DFT results

LAK on r2SCAN geometries run on a-InGaZnO (In:Ga:Zn = 5:1:6), H atom (of a hydroxyl; nearest O at 0.971 and 2.13 Å; its O has Zn at 2.06 Å (which has 4 O), Zn at 2.31 Å (5 O), In at 2.42 Å (6 O)) at an O vacancy holding two H (charge +2; as one H on metal and a hydroxyl; the missing O was bonded to 4 Zn; nearest metals Zn at 1.9 Å, Zn at 1.9 Å, Zn at 2.0 Å, Zn at 2.0 Å and Ga at 3.6 Å) (remark: such values missed their lab check, which had only other elements; a learned potential made the glass) finished: C_Q (e²qQ/h) of ²H = 0.283 MHz, asymmetry η_Q of the quadrupole coupling tensor = 0.03
r²SCAN run on a-InGaZnO (In:Ga:Zn = 3:2:1), H atom (neighbours Zn at 1.64 Å (which has 3 O), Ga at 1.72 Å (4 O); nearest O at 2.50 and 2.55 Å) at an O vacancy holding one H (charge +1; as H on metal; the missing O was bonded to 1 In, 1 Ga and 1 Zn; nearest metals Ga at 1.8 Å, Zn at 1.9 Å, In at 2.3 Å, Ga at 3.2 Å and Ga at 3.5 Å) (remark: such values missed their lab check, which had only other elements; a learned potential made the glass) finished: C_Q (e²qQ/h) of ²H = 0.084 MHz, asymmetry η_Q of the quadrupole coupling tensor = 0.11
r²SCAN run on amorphous Ga-Zn-O with Ga:Zn = 1:1, H atom (of a hydroxyl; nearest O at 0.983 and 1.71 Å; its O has Ga at 1.93 Å (which has 5 O), Zn at 2.02 Å (5 O), Zn at 2.14 Å (4 O)) at interstitial H (charge +1; as a hydroxyl; nearest metals Zn at 2.3 Å, Ga at 2.6 Å, Ga at 2.6 Å, Zn at 2.6 Å and Zn at 2.7 Å) (remark: such values missed their lab check, which had only other elements; a learned potential made the glass) finished: C_Q (e²qQ/h) of ²H = 0.227 MHz, asymmetry η_Q of the quadrupole coupling tensor = 0.06
HSE06 on r2SCAN geometries run on a-InGaZnO (In:Ga:Zn = 10:1:1), H atom (neighbours In at 1.89 Å (which has 4 O), In at 2.02 Å (5 O); nearest O at 2.63 and 2.65 Å; H at 2.17 Å) at two interstitial H from a split H2 (charge 0; as one H on metal and a hydroxyl; the metals nearest to either H are In at 1.9 Å, In at 2.0 Å, In at 2.5 Å, In at 2.6 Å and In at 2.7 Å) (remark: such values missed their lab check, which had only other elements; a learned potential made the glass) finished: C_Q (e²qQ/h) of ²H = 0.057 MHz, asymmetry η_Q of the quadrupole coupling tensor = 0.13
r²SCAN run on a-InGaZnO (In:Ga:Zn = 1:3:2), H atom (neighbours Zn at 1.76 Å (which has 3 O), Zn at 1.80 Å (3 O), Ga at 2.15 Å (5 O); nearest O at 2.70 and 2.73 Å) at an O vacancy holding two H (charge +2; as one H on metal and a hydroxyl; the missing O was bonded to 1 Ga and 3 Zn; nearest metals Zn at 1.8 Å, Zn at 1.9 Å, Ga at 2.2 Å, Zn at 2.9 Å and Ga at 3.3 Å) (remark: such values missed their lab check, which had only other elements; a learned potential made the glass) finished: C_Q (e²qQ/h) of ²H = -0.037 MHz, asymmetry η_Q of the quadrupole coupling tensor = 0.21
r²SCAN run on low-density amorphous InGaZnO4 (5.53 g/cm³), H atom (neighbours Ga at 1.64 Å (which has 3 O), In at 2.11 Å (5 O); nearest O at 2.73 and 2.76 Å) at an O vacancy holding two H (charge 0; as two H on metals; the missing O was bonded to 3 In and 1 Ga; nearest metals Ga at 1.9 Å, In at 2.3 Å, In at 2.4 Å, In at 2.8 Å and Zn at 3.3 Å) (remark: such values missed their lab check, which had only other elements; a learned potential made the glass; includes a lasting rearrangement of the glass) finished: C_Q (e²qQ/h) of ²H = 0.062 MHz, asymmetry η_Q of the quadrupole coupling tensor = 0.31
r²SCAN run on amorphous In-Zn-O with In:Zn = 2:1, H atom (neighbours Zn at 1.93 Å (which has 3 O), In at 1.97 Å (5 O), In at 2.04 Å (5 O); nearest O at 2.60 and 2.76 Å) at an O vacancy holding one H (charge +1; as H on metal; the missing O was bonded to 3 In and 1 Zn; nearest metals Zn at 2.0 Å, In at 2.1 Å, In at 2.2 Å, In at 2.8 Å and In at 3.5 Å) (remark: such values missed their lab check, which had only other elements; a learned potential made the glass) finished: C_Q (e²qQ/h) of ²H = -0.034 MHz, asymmetry η_Q of the quadrupole coupling tensor = 0.87
LAK on r2SCAN geometries run on amorphous Ga-Zn-O with Ga:Zn = 2:1, H atom (neighbours Ga at 1.54 Å (which has 3 O), Zn at 2.16 Å (4 O); nearest O at 2.37 and 2.79 Å) at interstitial H (charge -1; as H on metal; nearest metals Ga at 1.5 Å, Zn at 2.2 Å, Ga at 2.7 Å, Ga at 3.2 Å and Zn at 3.7 Å) (remark: such values missed their lab check, which had only other elements; a learned potential made the glass; usually not the lowest form at this charge) finished: C_Q (e²qQ/h) of ²H = 0.083 MHz, asymmetry η_Q of the quadrupole coupling tensor = 0.10
LAK on r2SCAN geometries run on amorphous In-Zn-O with In:Zn = 5:1, H atom (neighbours Zn at 1.74 Å (which has 3 O), In at 2.17 Å (4 O), In at 2.36 Å (5 O); nearest O at 2.69 and 2.69 Å) at interstitial H (charge -1; as H on metal; nearest metals Zn at 1.7 Å, In at 2.2 Å, In at 2.4 Å, Zn at 3.1 Å and In at 3.1 Å) (remark: such values missed their lab check, which had only other elements; a learned potential made the glass; usually not the lowest form at this charge; includes a lasting rearrangement of the glass) finished: C_Q (e²qQ/h) of ²H = 0.029 MHz, asymmetry η_Q of the quadrupole coupling tensor = 0.57
HSE06 on r2SCAN geometries run on amorphous In-Ga-O with In:Ga = 3:1, H atom (neighbours In at 1.80 Å (which has 5 O), In at 1.93 Å (6 O); nearest O at 2.34 and 2.44 Å) at interstitial H (charge -1; as H on metal; nearest metals In at 1.8 Å, In at 1.9 Å, In at 2.9 Å, In at 3.2 Å and In at 3.3 Å) (remark: such values missed their lab check, which had only other elements; a learned potential made the glass; usually not the lowest form at this charge) finished: C_Q (e²qQ/h) of ²H = 0.084 MHz, asymmetry η_Q of the quadrupole coupling tensor = 0.03
LAK on r2SCAN geometries run on amorphous In-Zn-O with In:Zn = 1:2, H atom (of a hydroxyl; nearest O at 0.976 and 1.99 Å; its O has Zn at 2.07 Å (which has 4 O), Zn at 2.09 Å (4 O), Zn at 2.20 Å (4 O)) at interstitial H (charge -1; as a hydroxyl; nearest metals Zn at 2.5 Å, Zn at 2.6 Å, Zn at 2.6 Å, In at 2.7 Å and In at 2.7 Å) (remark: such values missed their lab check, which had only other elements; a learned potential made the glass; it may ionize in a larger cell; metals trap two of the electrons, and in HSE06 such forms are almost never as stable as charge +1; includes a lasting rearrangement of the glass) finished: C_Q (e²qQ/h) of ²H = 0.266 MHz, asymmetry η_Q of the quadrupole coupling tensor = 0.02
r²SCAN run on amorphous In-Ga-O with In:Ga = 1:5, H atom (neighbours Ga at 1.71 Å (which has 3 O), Ga at 1.71 Å (3 O); nearest O at 2.81 and 2.81 Å) at an O vacancy holding two H (charge +2; as one H on metal and a hydroxyl; the missing O was bonded to 3 Ga; nearest metals Ga at 1.9 Å, Ga at 1.9 Å, Ga at 3.1 Å, Ga at 3.8 Å and Ga at 3.9 Å) (remark: such values missed their lab check, which had only other elements; a learned potential made the glass) finished: C_Q (e²qQ/h) of ²H = 0.072 MHz, asymmetry η_Q of the quadrupole coupling tensor = 0.34
r²SCAN run on a-InGaZnO (In:Ga:Zn = 2:1:2), H atom (neighbours In at 1.90 Å (which has 5 O); nearest O at 2.28 and 2.56 Å; H at 1.264 Å) at two interstitial H from a split H2 (charge 0; as one H on metal and a hydroxyl; the metals nearest to either H are In at 1.9 Å, Zn at 2.4 Å, Zn at 2.4 Å, Zn at 2.5 Å and Zn at 2.5 Å) (remark: such values missed their lab check, which had only other elements; a learned potential made the glass) finished: C_Q (e²qQ/h) of ²H = 0.036 MHz, asymmetry η_Q of the quadrupole coupling tensor = 0.73
LAK on r2SCAN geometries run on a-InGaZnO (In:Ga:Zn = 3:1:1), H atom (of a hydroxyl; nearest O at 0.999 and 1.60 Å; its O has Zn at 1.91 Å (which has 5 O), In at 2.15 Å (6 O), In at 2.59 Å (6 O)) at interstitial H (charge -1; as a hydroxyl; nearest metals Zn at 2.3 Å, In at 2.4 Å, In at 2.5 Å, In at 3.0 Å and In at 3.2 Å) (remark: such values missed their lab check, which had only other elements; a learned potential made the glass; it may ionize in a larger cell; metals trap two of the electrons, and in HSE06 such forms are almost never as stable as charge +1) finished: C_Q (e²qQ/h) of ²H = 0.186 MHz, asymmetry η_Q of the quadrupole coupling tensor = 0.09
r²SCAN run on amorphous In-Zn oxide (In:Zn = 1:5), H atom (neighbours Zn at 1.57 Å (which has 3 O), Zn at 1.70 Å (3 O); nearest O at 2.44 and 2.47 Å) at an O vacancy with one H 2.2 Å away (charge -1; as H on metal; the missing O was bonded to 4 Zn; the metals nearest to the vacant site are Zn at 1.6 Å, Zn at 1.6 Å, Zn at 1.9 Å, Zn at 2.3 Å and Zn at 3.4 Å) (remark: such values missed their lab check, which had only other elements; a learned potential made the glass; it may ionize in a larger cell; metals trap two of the electrons, and in HSE06 such forms are almost never as stable as charge +1) finished: C_Q (e²qQ/h) of ²H = 0.065 MHz, asymmetry η_Q of the quadrupole coupling tensor = 0.48
r²SCAN run on amorphous In-Ga-Zn oxide (In:Ga:Zn = 1:4:1), H atom (neighbours Ga at 1.62 Å (which has 3 O), Zn at 1.76 Å (4 O); nearest O at 2.64 and 2.64 Å) at an O vacancy holding one H (charge +1; as H on metal; the missing O was bonded to 1 In, 2 Ga and 1 Zn; nearest metals Ga at 1.8 Å, Zn at 2.1 Å, Ga at 2.3 Å, In at 2.4 Å and Ga at 3.5 Å) (remark: such values missed their lab check, which had only other elements; a learned potential made the glass) finished: C_Q (e²qQ/h) of ²H = 0.075 MHz, asymmetry η_Q of the quadrupole coupling tensor = 0.28
LAK on r2SCAN geometries run on a-InGaZnO (In:Ga:Zn = 2:1:3), H atom (of a hydroxyl; nearest O at 0.972 and 2.11 Å; its O has Ga at 2.04 Å (which has 5 O), Zn at 2.17 Å (6 O), In at 2.36 Å (5 O)) at interstitial H (charge +1; as a hydroxyl; nearest metals Ga at 2.5 Å, In at 2.5 Å, Ga at 2.8 Å, Zn at 2.9 Å and In at 2.9 Å) (remark: such values missed their lab check, which had only other elements; a learned potential made the glass) finished: C_Q (e²qQ/h) of ²H = 0.276 MHz, asymmetry η_Q of the quadrupole coupling tensor = 0.07
HSE06 on r2SCAN geometries run on a-InGaZnO (In:Ga:Zn = 1:3:6), H atom (neighbours Zn at 1.68 Å (which has 3 O), Ga at 1.90 Å (4 O), Zn at 2.22 Å (4 O); nearest O at 2.42 and 2.46 Å) at an O vacancy with one H 4.0 Å away (charge -1; as H on metal; the missing O was bonded to 2 Ga and 2 Zn; the metals nearest to the vacant site are Ga at 1.3 Å, Zn at 1.8 Å, Zn at 2.0 Å, Zn at 3.1 Å and Ga at 3.6 Å) (remark: such values missed their lab check, which had only other elements; a learned potential made the glass; metals trap two of the electrons, and in HSE06 such forms are almost never as stable as charge +1; includes a lasting rearrangement of the glass) finished: C_Q (e²qQ/h) of ²H = 0.043 MHz, asymmetry η_Q of the quadrupole coupling tensor = 0.32
r²SCAN run on amorphous Ga2O3, H atom (neighbours Ga at 1.67 Å (which has 4 O), Ga at 1.72 Å (4 O); nearest O at 2.45 and 2.56 Å) at an O vacancy holding one H (charge +1; as H on metal; the missing O was bonded to 3 Ga; nearest metals Ga at 1.7 Å, Ga at 2.1 Å, Ga at 2.3 Å, Ga at 3.3 Å and Ga at 3.3 Å) (remark: such values missed their lab check, which had only other elements; a learned potential made the glass) finished: C_Q (e²qQ/h) of ²H = 0.084 MHz, asymmetry η_Q of the quadrupole coupling tensor = 0.22
LAK on r2SCAN geometries run on amorphous In-Zn-O with In:Zn = 1:1, H atom (of a hydroxyl; nearest O at 0.978 and 1.98 Å; its O has In at 2.16 Å (which has 6 O), In at 2.22 Å (5 O)) at interstitial H (charge -1; as a hydroxyl; nearest metals Zn at 2.5 Å, In at 2.6 Å, In at 2.8 Å, Zn at 2.8 Å and In at 3.5 Å) (remark: such values missed their lab check, which had only other elements; a learned potential made the glass; it may ionize in a larger cell; metals trap two of the electrons, and in HSE06 such forms are almost never as stable as charge +1; includes a lasting rearrangement of the glass) finished: C_Q (e²qQ/h) of ²H = 0.256 MHz, asymmetry η_Q of the quadrupole coupling tensor = 0.03